Computed values

MgAgSn (F-43m) by GGA-PBEsol -> crystal density 6.235 g/cm3, mean NN distance 2.789 angstrom, unit cell dimension a 6.442 angstrom, average of the 8 shortest interatomic distances from the Ag site 2.789 angstrom